First-principles data

crystal  space group  theory  remark  enthalpy of formation [eV atom⁻¹]
ZrIrSb  P-62m  r²SCAN+SOC  -  -0.74
PbSn5Se6  C2/m  optB88-vdW  doubtful: it includes the strain energy of another functional's geometry  -0.51